Y2AsBr2 (R-3m) / LDA / mass density 5.24 g/cm³ / E$_{hull}$ (compound itself excluded from the hull) -70 meV/atom / N(E$_F$) 0.25 per eV per atom
ThNi$_2$Si$_2$ (P4/nmm) / r2SCAN / mass density 8.63 g/cm³ / E$_{hull}$ (compound itself excluded from the hull) -75 meV/atom / cohesion energy 5.79 eV atom⁻¹ / N(E$_F$) 0.37 per eV per atom; vs observed: ThNi2Si2 (ThCr2Si2 type, I4/mmm): density = 8.49 g/cm³ (X-ray density, X-ray diffraction)
TlSnO$_3$ (Pm-3m) / r2SCAN+rVV10 / mass density 9.29 g/cm³ / E$_{hull}$ (compound itself excluded from the hull) 253 meV/atom / cohesion energy 4.08 eV atom⁻¹ / N(E$_F$) 0.35 per eV per atom
InAl$_3$Bi$_3$As (R3m) / r2SCAN / mass density 6.00 g/cm³ / E$_{hull}$ (compound itself excluded from the hull) 69 meV/atom / cohesion energy 2.97 eV atom⁻¹ / N(E$_F$) 0.00 per eV per atom
WO$_3$ (P6) / r2SCAN / mass density 6.73 g/cm³ / E$_{hull}$ (compound itself excluded from the hull) 10 meV/atom / cohesion energy 6.43 eV atom⁻¹; vs observed: WO3 (P21/c): density = 7.16 g/cm³, cohesive energy = 2439.8 kJ/mol (atomisation enthalpy at 298 K)
IrPdIn$_2$ (Fm-3m) / r2SCAN / mass density 12.80 g/cm³ / E$_{hull}$ (compound itself excluded from the hull) 59 meV/atom / cohesion energy 4.35 eV atom⁻¹ / N(E$_F$) 0.47 per eV per atom
KInThCl$_6$ (P-6) / r2SCAN+rVV10 / mass density 4.22 g/cm³ / E$_{hull}$ (compound itself excluded from the hull) 9 meV/atom / cohesion energy 4.15 eV atom⁻¹
PbPtS (P2$_1$3) / r2SCAN+rVV10 / mass density 11.87 g/cm³ / E$_{hull}$ (compound itself excluded from the hull) 31 meV/atom / cohesion energy 4.56 eV atom⁻¹
LiVMoN$_3$ (P6$_3$mc) / r2SCAN / mass density 5.92 g/cm³ / E$_{hull}$ (compound itself excluded from the hull) 58 meV/atom / cohesion energy 5.27 eV atom⁻¹ / N(E$_F$) 0.30 per eV per atom
AuCu3-type LaSn$_3$ / r2SCAN / mass density 7.43 g/cm³ / cohesion energy 3.99 eV atom⁻¹ / N(E$_F$) 0.705 per eV per atom
PbC2N2H7I2Br (P1) / optB86b-vdW / mass density 3.85 g/cm³ / E$_{hull}$ (compound itself excluded from the hull) 59 meV/atom
Ca$_3$LaHfTaO$_9$ (P2$_1$/c) / r2SCAN / mass density 6.31 g/cm³ / E$_{hull}$ (compound itself excluded from the hull) 33 meV/atom / cohesion energy 6.83 eV atom⁻¹
Sc$_2$Nb$_2$VIn (P4/mmm) / PBEsol / mass density 6.47 g/cm³ / E$_{hull}$ (compound itself excluded from the hull) 139 meV/atom / N(E$_F$) 1.32 per eV per atom
Mn$_2$HF$_3$ (P4$_2$/m) / r2SCAN+U / mass density 3.77 g/cm³ / E$_{hull}$ (compound itself excluded from the hull) 26 meV/atom
CoMn$_5$S$_4$ (Pm) / r2SCAN / mass density 4.57 g/cm³ / E$_{hull}$ (compound itself excluded from the hull) 211 meV/atom / cohesion energy 3.99 eV atom⁻¹
Ti$_3$Sb$_4$O$_{12}$ (I-43d) / r2SCAN / mass density 4.28 g/cm³ / E$_{hull}$ (compound itself excluded from the hull) 35 meV/atom / cohesion energy 5.35 eV atom⁻¹